Relaxed structures from a DFT study of interstitial Mg at the threading mixed (a+c) dislocation in AlN (P63mc)

They can include metastable forms and reference structures, such as a clean host or a free molecule. Learned potentials proposed many of the starting structures, and made any amorphous part.

The defect in the dipole's cell (Al336MgN336, charge +2), relaxed in r2SCAN:
673
Lattice="18.421 -18.8895 1.8583 18.7425 18.8895 -2.6399 0 0 9.9566" pbc="T T T"
N 22.886 11.661 -1.558
N 16.693 11.762 -1.486
Al 27.47 7.255 -1.404
N 19.821 11.705 -1.441
N 15.27 14.548 -1.393
Al 25.928 9.863 -1.274
N 18.451 14.427 -1.268
N 21.545 14.38 -1.295
Al 13.498 9.947 -1.152
Al 24.42 7.216 -1.084
Al 26.041 4.587 -1.046
Al 15.108 7.207 -1.003
Al 16.647 9.927 -0.952
Al 22.866 9.877 -1.01
Al 24.455 12.524 -1.03
N 20.383 17.098 -0.988
N 17.298 17.152 -0.97
Al 18.25 7.219 -0.891
Al 21.354 7.207 -0.917
Al 19.779 9.899 -0.903
Al 15.125 12.667 -0.949
Al 27.784 2.019 -0.785
Al 16.826 4.517 -0.801
Al 19.942 4.523 -0.772
Al 23.014 4.527 -0.845
Al 18.294 12.601 -0.811
Al 21.4 12.571 -0.836
Al 34.691 0.992 -0.677
Al 24.78 1.858 -0.661
Al 18.666 1.82 -0.578
Al 21.736 1.822 -0.598
Al 16.95 15.326 -0.613
Al 20.064 15.281 -0.589
Al 29.581 -0.431 -0.499
Al 23.576 -0.881 -0.377
Al 26.642 -0.807 -0.386
N 31.945 4.666 -0.253
Al 18.917 18.005 -0.276
Al 25.454 -3.568 -0.091
Al 9.446 0.45 -0.078
Al 32.336 0.387 -0.093
N 30.411 -4.248 -0.006
Al 33.458 3.664 -0.02
N 7.11 4.42 -0.014
Al 28.644 -3.446 0.129
Al 6.565 0.775 0.051
Al 3.525 0.864 0.06
Al 27.192 -6.244 0.201
Al 13.181 -3.686 0.233
N 8.846 7.11 0.307
Al 5.453 3.54 0.389
N 28.964 4.687 0.351
N 10.383 4.276 0.48
N 27.429 7.263 0.479
N 10.414 9.932 0.466
Al 30.361 -6.121 0.558
N 8.715 -4.666 0.627
Al 8.634 3.436 0.603
N 25.891 9.884 0.612
Al 11.768 -6.371 0.71
Al 7.21 6.212 0.705
N 11.969 7.127 0.655
N 7.167 -7.273 0.784
N 32.603 -1.436 0.841
Al 30.556 4.071 0.797
N 26.046 4.56 0.835
N 24.405 7.213 0.803
N 13.52 9.961 0.764
Al 29.001 6.448 0.915
N 15.123 7.201 0.909
N 22.843 9.891 0.882
N 24.405 12.561 0.858
Al 10.252 -9.013 0.98
Al 10.272 -3.873 0.996
Al 32.176 -3.39 1.041
N 13.677 4.414 0.962
N 23.033 4.511 1.048
Al 10.37 6.128 1.045
N 18.261 7.215 1.012
N 21.356 7.205 0.978
Al 27.463 9.023 1.046
N 16.657 9.938 0.954
N 19.771 9.911 0.996
N 15.146 12.697 0.956
N 27.959 1.963 1.106
N 16.849 4.499 1.107
N 19.964 4.509 1.128
N 18.279 12.629 1.09
N 21.365 12.6 1.06
Al 8.741 -6.412 1.198
N 5.813 -4.575 1.156
N 34.502 1.014 1.236
N 24.855 1.831 1.232
Al 11.941 8.977 1.199
N 12.501 1.609 1.325
N 15.604 1.762 1.312
N 18.695 1.802 1.324
N 21.778 1.805 1.301
Al 25.967 6.352 1.309
N 20.007 15.322 1.311
N 16.903 15.369 1.289
N 29.536 -0.509 1.395
N 31.538 1.224 1.364
Al 27.608 3.753 1.395
Al 13.556 6.259 1.417
Al 24.399 8.99 1.366
Al 13.515 11.789 1.357
N 7.79 -1.971 1.491
N 20.524 -0.909 1.536
N 23.602 -0.899 1.523
N 26.65 -0.835 1.502
Al 12.163 3.437 1.539
Al 22.914 6.31 1.54
Al 15.074 9.026 1.455
Al 21.323 8.993 1.545
Al 22.904 11.654 1.53
N 4.72 -1.837 1.594
N 11.317 -1.341 1.627
N 14.352 -1.001 1.633
N 17.44 -0.922 1.57
Al 34.298 -0.817 1.64
Al 24.596 3.639 1.642
Al 16.709 6.316 1.594
Al 19.828 6.315 1.63
Al 18.214 9.017 1.573
Al 16.687 11.733 1.581
Al 19.823 11.688 1.638
N 18.855 18.052 1.619
N 22.343 -14.383 1.714
N 19.234 -14.332 1.736
Al 7.379 -3.751 1.72
N 22.352 -3.62 1.744
Al 15.318 3.581 1.716
Al 15.253 14.47 1.66
N 19.25 -3.618 1.76
N 25.487 -3.588 1.817
N 9.416 0.482 1.785
Al 18.441 3.614 1.774
Al 21.534 3.614 1.752
N 33.417 3.742 1.846
Al 18.439 14.388 1.81
Al 21.537 14.354 1.789
Al 18.91 -17.986 1.949
N 16.17 -14.298 1.922
N 20.947 -11.683 1.881
N 24.093 -11.73 1.936
N 22.56 -9.017 1.944
N 20.947 -6.319 1.884
N 24.074 -6.318 1.927
N 16.178 -3.64 1.866
N 6.566 0.816 1.94
Al 23.353 0.917 1.941
Al 26.458 0.996 1.861
Al 29.627 1.436 1.93
N 17.848 -11.652 1.988
N 19.439 -8.994 1.968
N 17.85 -6.312 1.968
Al 4.388 -3.647 1.969
N 28.677 -3.463 2.027
Al 31.232 -0.606 1.953
Al 14.127 0.83 2.008
N 3.522 0.894 1.958
Al 17.192 0.895 1.991
Al 20.27 0.905 1.976
N 16.354 -8.982 2.142
N 25.704 -9.02 2.066
N 27.224 -6.252 2.11
N 13.155 -3.767 2.1
Al 33.075 1.983 2.148
Al 17.304 17.108 2.107
Al 20.371 17.065 2.093
Al 20.766 -15.291 2.218
N 14.784 -6.348 2.189
Al 19.016 -1.805 2.212
Al 22.096 -1.802 2.19
Al 25.179 -1.761 2.206
Al 28.246 -1.625 2.194
Al 11.177 0.517 2.172
Al 17.716 -15.238 2.322
N 14.794 -11.61 2.266
Al 15.947 -1.828 2.283
Al 9.484 -1.483 2.326
Al 6.345 -1.02 2.272
Al 3.248 -0.927 2.328
N 5.466 3.574 2.296
Al 22.493 -12.611 2.431
Al 20.819 -4.508 2.385
Al 23.938 -4.498 2.412
Al 12.9 -1.975 2.392
Al 19.398 -12.571 2.464
Al 20.996 -9.897 2.521
N 13.278 -8.981 2.459
Al 19.412 -7.198 2.533
Al 22.514 -7.209 2.504
N 30.409 -6.107 2.48
Al 17.745 -4.507 2.458
N 8.646 3.438 2.492
N 30.445 3.649 2.517
Al 17.913 -9.877 2.631
Al 24.116 -9.925 2.564
Al 25.652 -7.192 2.611
N 11.719 -6.352 2.589
Al 27.117 -4.411 2.563
Al 8.201 1.594 2.647
N 7.235 6.23 2.614
Al 16.34 -12.539 2.665
N 11.748 -11.611 2.691
Al 16.352 -7.2 2.7
Al 14.722 -4.554 2.655
Al 5.127 1.745 2.655
Al 2.054 1.806 2.662
Al 27.254 -9.94 2.757
N 10.145 -3.671 2.768
N 28.97 6.336 2.795
Al 14.855 -9.846 2.894
N 10.21 -9.004 2.862
Al 28.8 -7.112 2.87
N 32.165 -3.359 2.925
Al 31.989 4.577 2.877
N 27.427 8.973 2.928
Al 13.302 -7.209 3.015
Al 7.116 4.379 3.05
N 10.424 6.13 2.967
Al 13.335 -12.458 3.071
N 8.688 -6.368 3.078
Al 11.705 -4.559 3.101
Al 30.414 -4.275 3.062
N 11.976 8.969 3.115
N 25.927 6.311 3.195
Al 11.797 -9.848 3.275
N 27.529 3.675 3.263
N 13.584 6.246 3.327
N 24.367 8.968 3.255
N 13.543 11.8 3.273
Al 10.264 -7.248 3.45
N 12.143 3.448 3.43
N 22.882 6.284 3.435
Al 8.817 7.093 3.368
N 15.092 9.026 3.366
N 21.307 8.987 3.441
N 22.887 11.659 3.42
N 34.23 -0.76 3.518
N 24.544 3.595 3.533
Al 29.101 4.593 3.487
N 16.706 6.304 3.499
N 19.808 6.298 3.529
N 18.214 9.018 3.476
Al 10.385 9.915 3.527
N 19.823 11.703 3.537
N 16.7 11.752 3.488
N 7.278 -3.668 3.586
N 15.296 3.561 3.622
N 21.493 3.581 3.65
Al 10.427 4.299 3.565
Al 27.482 7.231 3.577
N 15.275 14.518 3.576
Al 8.834 -4.628 3.744
N 18.41 3.588 3.677
Al 11.951 7.128 3.715
Al 25.933 9.855 3.705
N 18.452 14.423 3.714
N 21.546 14.378 3.684
N 18.864 -17.951 3.847
N 31.295 -0.561 3.771
N 23.307 0.876 3.84
N 26.401 0.941 3.76
N 29.53 1.311 3.845
Al 13.498 9.942 3.826
Al 7.214 -7.254 3.883
N 4.315 -3.599 3.861
N 14.1 0.794 3.903
N 17.157 0.86 3.889
N 20.229 0.87 3.876
Al 26.052 4.583 3.934
Al 24.424 7.212 3.894
Al 24.457 12.521 3.948
Al 32.67 -1.662 4.043
N 11.156 0.547 4.047
N 33.035 2.023 4.02
Al 13.654 4.453 4.023
Al 15.108 7.205 3.975
Al 16.65 9.922 4.025
Al 22.868 9.875 3.968
Al 15.134 12.653 4.018
N 17.308 17.15 4.008
N 20.386 17.096 3.994
N 20.763 -15.268 4.119
N 18.976 -1.841 4.111
N 22.061 -1.837 4.092
N 25.153 -1.802 4.111
N 28.217 -1.697 4.087
Al 23.019 4.524 4.133
Al 18.252 7.217 4.086
Al 21.357 7.206 4.061
Al 19.78 9.897 4.074
Al 21.401 12.569 4.142
N 17.686 -15.231 4.212
N 15.906 -1.87 4.179
N 9.426 -1.384 4.228
N 6.281 -0.966 4.175
N 3.183 -0.879 4.228
Al 27.846 2.021 4.174
Al 16.827 4.516 4.177
Al 19.945 4.521 4.206
Al 18.295 12.598 4.167
N 22.497 -12.592 4.333
Al 5.828 -4.598 4.254
N 20.791 -4.532 4.285
N 23.927 -4.52 4.319
N 12.88 -2.031 4.271
Al 24.817 1.85 4.295
N 19.383 -12.561 4.359
N 20.986 -9.893 4.421
N 19.385 -7.211 4.429
N 22.505 -7.218 4.408
N 17.702 -4.54 4.352
Al 29.548 -0.541 4.44
Al 34.53 0.969 4.373
Al 31.378 1.252 4.375
Al 12.503 1.672 4.396
Al 15.586 1.79 4.387
Al 18.669 1.819 4.399
Al 21.748 1.821 4.376
Al 16.94 15.323 4.353
Al 20.063 15.28 4.388
N 17.885 -9.877 4.523
N 24.125 -9.921 4.471
N 25.665 -7.203 4.524
N 14.66 -4.595 4.539
N 27.127 -4.444 4.482
N 8.146 1.657 4.537
Al 17.405 -17.036 4.588
N 16.31 -12.526 4.551
N 16.305 -7.223 4.589
Al 7.741 -2.046 4.59
Al 17.42 -0.898 4.647
Al 20.497 -0.892 4.614
Al 23.572 -0.88 4.605
Al 26.635 -0.805 4.601
N 1.995 1.846 4.557
N 5.077 1.791 4.552
N 27.282 -9.947 4.673
Al 4.697 -1.871 4.674
Al 11.29 -1.219 4.722
Al 14.338 -0.958 4.709
N 31.875 4.643 4.745
Al 18.917 18.004 4.7
Al 19.274 -14.366 4.822
Al 22.367 -14.412 4.789
N 14.805 -9.877 4.781
N 28.84 -7.122 4.789
Al 19.233 -3.6 4.838
Al 22.326 -3.603 4.816
N 13.242 -7.246 4.9
Al 25.454 -3.569 4.882
Al 9.444 0.45 4.901
Al 16.238 -14.312 5.015
N 13.259 -12.541 4.95
Al 20.963 -11.694 4.96
Al 24.089 -11.743 5.006
Al 19.45 -8.988 5.05
Al 22.553 -9.014 5.018
Al 20.937 -6.305 4.962
Al 24.052 -6.307 5
N 11.621 -4.642 4.97
N 30.423 -4.252 4.972
Al 16.175 -3.612 4.951
Al 6.561 0.776 5.028
Al 3.512 0.865 5.036
Al 33.438 3.709 4.95
N 7.107 4.418 4.964
Al 17.885 -11.657 5.075
Al 25.682 -9.024 5.133
Al 17.853 -6.297 5.052
Al 28.642 -3.464 5.113
N 11.746 -9.895 5.158
Al 16.377 -8.98 5.231
Al 27.19 -6.248 5.177
Al 13.18 -3.688 5.212
N 10.206 -7.288 5.33
Al 14.803 -6.324 5.284
N 8.844 7.107 5.285
Al 14.836 -11.636 5.366
Al 5.448 3.539 5.367
N 29.004 4.594 5.363
N 10.411 9.924 5.443
Al 30.359 -6.133 5.528
N 10.381 4.274 5.458
N 27.44 7.235 5.455
Al 13.315 -8.989 5.554
N 8.716 -4.671 5.605
Al 8.632 3.435 5.58
N 11.968 7.123 5.633
N 25.895 9.876 5.589
Al 11.768 -6.377 5.689
Al 7.208 6.211 5.683
N 13.52 9.952 5.743
Al 11.79 -11.631 5.79
N 7.169 -7.279 5.763
Al 30.565 3.823 5.803
N 26.037 4.557 5.815
N 24.407 7.211 5.781
N 24.406 12.558 5.836
N 13.676 4.413 5.941
Al 29.014 6.39 5.88
N 15.123 7.198 5.888
N 16.66 9.928 5.933
N 22.844 9.89 5.86
N 15.155 12.663 5.929
Al 10.256 -9.024 5.96
Al 10.272 -3.879 5.973
Al 32.165 -3.46 6.024
N 32.65 -1.592 5.954
N 27.819 1.934 6.047
N 23.027 4.511 6.025
Al 10.369 6.126 6.023
N 18.262 7.213 5.99
N 21.356 7.205 5.956
Al 27.468 9.004 6.019
N 19.772 9.909 5.974
N 21.365 12.599 6.038
N 5.814 -4.577 6.134
N 16.848 4.498 6.085
N 19.962 4.509 6.106
N 18.278 12.624 6.069
Al 8.743 -6.418 6.177
N 24.823 1.824 6.196
Al 11.939 8.972 6.178
N 29.565 -0.664 6.297
N 34.559 1.005 6.274
N 31.363 1.439 6.31
N 12.501 1.608 6.304
N 15.603 1.761 6.29
N 18.692 1.801 6.301
N 21.769 1.804 6.276
Al 25.969 6.348 6.289
Al 24.401 8.988 6.344
Al 13.514 11.776 6.335
N 20.003 15.322 6.289
N 16.888 15.359 6.262
Al 27.583 3.729 6.371
Al 13.556 6.257 6.395
Al 15.074 9.021 6.434
N 17.336 -17.002 6.481
N 7.791 -1.973 6.469
N 17.44 -0.922 6.548
N 20.525 -0.909 6.515
N 23.606 -0.9 6.506
N 26.675 -0.843 6.509
Al 12.162 3.437 6.517
Al 22.914 6.31 6.518
Al 21.324 8.992 6.523
Al 22.904 11.653 6.508
N 4.722 -1.839 6.574
N 11.318 -1.341 6.605
N 14.352 -1.001 6.611
Al 34.291 -0.824 6.598
Al 24.583 3.635 6.615
Al 16.709 6.315 6.572
Al 19.829 6.314 6.608
Al 18.217 9.013 6.552
Al 16.692 11.717 6.56
Al 19.824 11.687 6.616
Al 15.269 14.41 6.647
N 18.84 18.054 6.602
N 22.336 -14.385 6.692
N 19.221 -14.338 6.715
Al 7.38 -3.754 6.698
N 19.25 -3.618 6.738
N 22.352 -3.621 6.721
Al 31.31 -0.499 6.735
Al 15.317 3.581 6.694
Al 21.529 3.613 6.729
N 16.177 -3.64 6.845
N 25.487 -3.598 6.79
N 9.416 0.481 6.763
Al 29.278 1.106 6.761
Al 18.439 3.614 6.752
N 33.415 3.752 6.836
Al 18.437 14.385 6.784
Al 21.536 14.353 6.767
Al 18.868 -17.985 6.921
N 16.159 -14.278 6.9
N 20.943 -11.685 6.859
N 24.09 -11.733 6.914
N 19.437 -8.994 6.946
N 22.558 -9.019 6.922
N 17.848 -6.313 6.946
N 20.946 -6.319 6.863
N 24.072 -6.322 6.905
Al 4.389 -3.648 6.947
N 6.569 0.815 6.917
N 3.529 0.892 6.933
Al 23.331 0.916 6.921
Al 26.369 0.981 6.872
N 17.843 -11.649 6.966
N 25.702 -9.025 7.044
N 28.671 -3.504 7.017
Al 14.126 0.829 6.986
Al 17.19 0.895 6.969
Al 20.264 0.904 6.955
Al 33.143 1.953 7.015
N 16.348 -8.986 7.119
N 27.219 -6.266 7.087
N 13.154 -3.767 7.079
Al 11.177 0.516 7.15
Al 17.288 17.093 7.089
Al 20.365 17.064 7.068
Al 20.755 -15.293 7.196
N 14.775 -11.619 7.248
N 14.781 -6.349 7.168
Al 19.016 -1.806 7.19
Al 22.096 -1.805 7.17
Al 25.182 -1.775 7.186
Al 28.271 -1.682 7.229
Al 6.346 -1.021 7.25
Al 17.69 -15.25 7.285
Al 15.947 -1.829 7.261
Al 9.485 -1.487 7.305
Al 3.249 -0.928 7.305
N 5.468 3.573 7.273
Al 19.391 -12.574 7.44
Al 22.489 -12.613 7.408
N 13.269 -8.984 7.437
Al 17.744 -4.508 7.436
Al 20.818 -4.509 7.363
Al 23.936 -4.502 7.391
Al 12.9 -1.975 7.37
Al 20.994 -9.899 7.499
Al 24.113 -9.928 7.542
Al 19.411 -7.198 7.511
Al 22.512 -7.211 7.482
N 30.402 -6.136 7.451
Al 27.104 -4.433 7.548
N 8.646 3.438 7.47
Al 16.335 -12.531 7.646
Al 17.911 -9.875 7.609
Al 25.648 -7.2 7.591
N 11.716 -6.352 7.567
Al 14.721 -4.555 7.633
Al 8.203 1.593 7.624
Al 5.131 1.744 7.632
Al 2.067 1.804 7.636
N 30.48 3.835 7.597
N 7.235 6.23 7.592
N 11.728 -11.614 7.667
Al 27.251 -9.945 7.735
Al 16.35 -7.201 7.677
N 10.143 -3.67 7.744
N 10.207 -9.006 7.841
Al 28.795 -7.126 7.85
Al 32.047 4.714 7.834
N 28.957 6.389 7.759
Al 14.848 -9.85 7.87
N 32.151 -3.504 7.908
N 10.424 6.13 7.945
N 27.42 8.989 7.903
Al 13.3 -12.478 8.036
Al 13.299 -7.21 7.993
Al 30.388 -4.324 8.046
Al 7.117 4.379 8.028
N 8.687 -6.369 8.056
Al 11.704 -4.559 8.08
N 11.976 8.971 8.094
N 27.518 3.681 8.237
N 25.924 6.317 8.176
N 24.365 8.971 8.233
Al 11.789 -9.855 8.256
N 13.583 6.247 8.306
Al 8.818 7.094 8.347
N 15.091 9.029 8.344
N 13.543 11.808 8.253
Al 10.262 -7.251 8.429
Mg 30.979 2.118 8.438
N 12.143 3.448 8.409
Al 29.046 4.672 8.45
N 22.879 6.286 8.413
N 21.305 8.988 8.42
N 34.196 -0.777 8.505
N 24.534 3.596 8.509
Al 10.427 4.299 8.543
N 16.705 6.305 8.477
N 19.806 6.299 8.508
N 18.211 9.021 8.456
Al 10.385 9.918 8.507
N 7.277 -3.669 8.564
N 31.328 -0.553 8.604
N 29.27 1.188 8.6
N 15.296 3.561 8.6
N 21.488 3.582 8.628
Al 8.833 -4.628 8.723
N 18.408 3.589 8.656
Al 11.951 7.129 8.694
N 18.887 -17.955 8.819
N 4.315 -3.601 8.839
Al 32.612 -1.848 8.754
N 23.286 0.876 8.822
N 26.332 0.947 8.769
Al 7.215 -7.259 8.86
N 14.099 0.795 8.881
N 17.155 0.861 8.868
N 20.222 0.87 8.855
N 33.057 1.911 8.941
N 11.156 0.547 9.025
Al 13.653 4.453 9.002
N 20.766 -15.268 9.097
N 18.977 -1.84 9.089
N 22.062 -1.839 9.07
N 25.159 -1.811 9.084
N 28.279 -1.684 9.116
N 17.692 -15.222 9.176
Al 5.829 -4.6 9.231
N 12.881 -2.03 9.249
N 15.907 -1.868 9.157
N 9.426 -1.385 9.207
N 6.28 -0.966 9.153
N 3.179 -0.879 9.206
N 19.386 -12.559 9.336
N 22.499 -12.591 9.311
N 17.704 -4.537 9.329
N 20.791 -4.532 9.263
N 23.927 -4.521 9.298
N 20.987 -9.893 9.398
N 24.126 -9.92 9.45
N 19.387 -7.21 9.407
N 22.506 -7.218 9.386
Al 12.503 1.673 9.374
Al 15.585 1.791 9.365
Al 17.448 -17.027 9.542
N 16.315 -12.521 9.534
N 17.888 -9.874 9.501
N 25.666 -7.202 9.504
N 14.661 -4.591 9.517
N 27.124 -4.442 9.462
N 8.148 1.657 9.515
N 2.018 1.848 9.535
N 5.084 1.792 9.53
N 16.31 -7.214 9.566
Al 7.74 -2.047 9.568
Al 17.421 -0.897 9.625
Al 20.498 -0.892 9.591
N 27.283 -9.946 9.652
Al 4.695 -1.873 9.651
Al 11.291 -1.218 9.7
Al 14.339 -0.957 9.687
Al 19.279 -14.363 9.796
Al 22.37 -14.411 9.767
N 14.816 -9.849 9.755
N 28.841 -7.12 9.77
Al 19.235 -3.598 9.816
Al 22.327 -3.603 9.796
N 13.278 -12.452 9.913
Al 20.966 -11.693 9.938
N 13.243 -7.236 9.877
Al 20.938 -6.305 9.941
N 11.62 -4.637 9.949
Al 16.177 -3.61 9.929
Al 16.255 -14.311 9.993
Al 24.09 -11.743 9.984
Al 19.453 -8.986 10.028
Al 22.555 -9.014 9.997
Al 17.857 -6.292 10.03
Al 24.053 -6.306 9.979
Al 17.892 -11.654 10.053
N 11.745 -9.87 10.138
Al 25.683 -9.023 10.112
Al 16.386 -8.966 10.209
Al 14.858 -11.597 10.337
N 10.204 -7.279 10.308
Al 14.805 -6.319 10.261
Al 13.319 -8.976 10.53
Al 11.787 -11.602 10.763
N 17.424 -16.966 11.435
